Formula, Case, Functional, Remark, Intensity-weighted ⟨ν̃_harm⟩ [cm^-1]
low-cristobalite SiO2(101) (single-silanol coverage: 4.9 nm⁻²), "band of the bend of OH bonded to Si (mixed with the Si-O stretch of OH bonded to Si; motion of the slab's own bonds; 3 modes per cell) at the reacting site after the step O-H* + HfI4 → O-HfI3* + HI, cell area 1.6 nm²", r2SCAN+rVV10, "such values missed their lab check in r2SCAN+rVV10; the product may have lower forms; less sure, as it couples to atoms that were held", 872